Computed values

HSE06 hybrid DFT run on monoclinic YLa5P2As4 in C2/m (remark: doubtful: it includes the strain energy of another functional's geometry) finished: energy of mixing from La3PAs2 and Y3PAs2 in the Immm structure = 14.28 meV/atom